Simulation summary

| formula | symmetry | case | method | remark | formation enthalpy [eV/atom] | experiment |
|---|---|---|---|---|---|---|
| yttrium cadmium aluminum sulfide Y3CdAlS7 | P63, No. 173 | - | PET-MAD-S 1.6 (machine-learned potential) | - | -1.9 | - |
| IrCu intermetallic | Pm-3m, No. 221 | - | PW91 | doubtful: it includes the strain energy of another functional's geometry | 0.3 | - |
| VGeO4 | Cmmm, No. 65 | - | PBE | - | -2.0 | - |
| hexagonal YAlO3 | P63/mmc | - | MS2 | doubtful: it includes the strain energy of another functional's geometry | -3.3 | YAlO3 (perovskite, Pnma): formation enthalpy = -1813.4 kJ/mol (298 K) |
| CdSnO3 | R32 | - | PBE | - | -1.4 | - |
| zinc bismuth oxide ZnBi2O6 | P42/mnm, No. 136 | - | MACE-MPA-0 (machine-learned potential) | - | -1.1 | - |
| RuIr | Pm-3m | - | optB88-vdW | doubtful: it includes the strain energy of another functional's geometry | 0.6 | - |
| lead titanium niobium oxide Pb2TiNbO6 | P4/mmm, No. 123 | - | PBE+rVV10L | doubtful: it includes the strain energy of another functional's geometry | -2.2 | - |
| Sr2SbNbO6 | Pmm2 | - | PBEsol | - | -2.3 | - |
| NiFe intermetallic | P-6m2, No. 187 | - | PBE | doubtful: it includes the strain energy of another functional's geometry | 0.0 | - |
| Li4Ni3TeO8 | R-3m, No. 166 | - | PBE+U | - | -1.7 | - |
| CoPtGeSi | Pm, No. 6 | - | BLYP | doubtful: it includes the strain energy of another functional's geometry | -0.3 | - |
| strontium tin oxide Sr3Sn2O7 | Cmcm, No. 63 | - | MACE-MPA-0 (machine-learned potential) | - | -2.5 | - |
| Fe2Co3Cu3 intermetallic | P4mm, No. 99 | - | r²SCAN | - | 0.1 | - |
| ruthenium niobium selenide RuNbSe4 | P-6m2, No. 187 | - | rev-vdW-DF2 | - | -0.5 | - |
| silver copper chloride AgCuCl2 | P3m1, No. 156 | - | LDA | - | -0.5 | - |
| Ta3Cr3Ga2 intermetallic | Pmm2, No. 25 | - | r²SCAN | doubtful: it includes the strain energy of another functional's geometry | 0.1 | - |
| zirconium niobium nickel silicide ZrNbNi2Si4 | Pmmm, No. 47 | - | PET-OMat-S (machine-learned potential) | - | -0.2 | - |
| GaHfP2F | P-6m2, No. 187 | - | PBE | - | -1.0 | - |
| CaPbPBr | Pmm2, No. 25 | - | AM05 | - | -0.8 | - |
| TaTi2VSi4 | Pmm2 | - | PBEsol | - | -0.5 | - |
| In5N4As | Imm2 | - | PET-MAD-S 1.6 (machine-learned potential) | - | -0.1 | - |
| Ga3PAs2 | Imm2, No. 44 | - | revPBE | doubtful: it includes the strain energy of another functional's geometry | -0.3 | - |
| BiSc3Se2Te4 | R3m, No. 160 | - | PBE+D3(BJ) | - | -1.1 | - |
| cobalt(II) metaphosphate | P42/mnm, No. 136 | - | PBEsol | - | -1.6 | - |
| Sr2PdHgO4 | P4/mmm | - | PBE | doubtful: it includes the strain energy of another functional's geometry | -1.5 | - |
| gallium scandium nitride Ga5ScN6 | P3m1, No. 156 | - | PET-OMAD-S+D3(BJ) (machine-learned potential) | - | -0.8 | - |
| rhenium cobalt boride Re2Co21B6 | Fm-3m, No. 225 | - | PBE | - | -0.2 | - |
| 4H-carborundum | P63mc, No. 186 | initial structure: P63mc, variant 1 | r²SCAN | - | -0.4 | formation enthalpy = -66.6 kJ/mol (4H) |
| Ga5BAs6 | Pmm2, No. 25 | - | PET-OMAD-S (machine-learned potential) | - | -0.2 | - |
| ZrTa3WC5 | Cm | - | MACE-MPA-0 (machine-learned potential) | - | -0.6 | - |
| cubic scandium dodecaboride | - | - | PBE | doubtful: it includes the strain energy of another functional's geometry | -0.2 | - |